Calculated properties

Within PBEsol, ZrTiN$_{2}$ [P$\bar{6}$m2, No. 187] is found to have an elastic modulus C$_{13}$ of 131.9 GPa, an elastic modulus C$_{33}$ of 585.1 GPa, an elastic modulus C$_{44}$ of 103.4 GPa, a Hill-averaged Poisson ratio of 0.267, a longitudinal sound velocity v$_{l}$ (polycrystalline) of 8.475 km/s and a v$_{t}$ (polycrystal) of 4.778 km/s.